Within r2SCAN with spin–orbit coupling + Boltzmann transport with a constant mean free path, LaRu4P12 (space group Im-3) (r2SCAN structure) (remark: not checked against measurements) is found to have a three-axis-averaged transverse orbital Δρ/ρ(0) at Bℓ = 100 T nm (ℓ the mean free path) of 0.90 %, a three-axis-averaged transverse orbital Δρ/ρ(0) at Bℓ = 1000 T nm (ℓ the mean free path) of 29 %, an orbital LMR at B × MFP = 100 T nm (mean of three axes) of 0.49 % and an orbital LMR at B × MFP = 1000 T nm (mean of three axes) of 15 %.

Within PBEsol + Boltzmann transport with a constant mean free path, Ir2CaGe2 (space group I4/mmm) (after r2SCAN structural relaxation) (remark: not checked against measurements) is found to have a three-axis-averaged transverse orbital Δρ/ρ(0) at Bℓ = 100 T nm (ℓ the mean free path) of 0.49 %, a three-axis-averaged transverse orbital Δρ/ρ(0) at Bℓ = 1000 T nm (ℓ the mean free path) of 17 %, an orbital LMR at B × MFP = 100 T nm (mean of three axes) of 0.17 % and an orbital LMR at B × MFP = 1000 T nm (mean of three axes) of 7.9 %.

SrPtSb (space group P-6m2) (r2SCAN structure) was studied in PBEsol + Boltzmann transport with a constant mean free path (remark: not checked against measurements; without dispersion, so weakly bound layers or chains may lie too far apart), where its three-axis-averaged transverse orbital Δρ/ρ(0) at Bℓ = 100 T nm (ℓ the mean free path) equals 0.14 %, its three-axis-averaged transverse orbital Δρ/ρ(0) at Bℓ = 1000 T nm (ℓ the mean free path) equals 8.5 %, its orbital LMR at B × MFP = 100 T nm (mean of three axes) equals 0.038 % and its orbital LMR at B × MFP = 1000 T nm (mean of three axes) equals 2.1 %.

MnP-type NiSi (at the r2SCAN equilibrium geometry, lattice constants ordered b < a < c) was studied in HSE06 + Boltzmann transport with a constant mean free path (remark: not checked against measurements), where its three-axis-averaged transverse orbital Δρ/ρ(0) at Bℓ = 100 T nm (ℓ the mean free path) equals 1.1 %, its three-axis-averaged transverse orbital Δρ/ρ(0) at Bℓ = 1000 T nm (ℓ the mean free path) equals 26 %, its orbital LMR at B × MFP = 100 T nm (mean of three axes) equals 0.32 % and its orbital LMR at B × MFP = 1000 T nm (mean of three axes) equals 8.1 %.